Calculated properties

Crystal, Space group, Case, Method, Remark, Formation energy [eV]
CdHg6ZnS8, #111, "neutral Zn-on-Hg antisite (site 3 of 3), 32-atom cell, from the pure elements", MACE-MPA-0 (machine-learned potential), -, -1.13
Au5In8Sb2, Cm, "neutral In vacancy (site 3 of 8), 45-atom cell, from the pure elements", rev-vdW-DF2, doubtful: it includes the strain energy of another functional's geometry, 0.40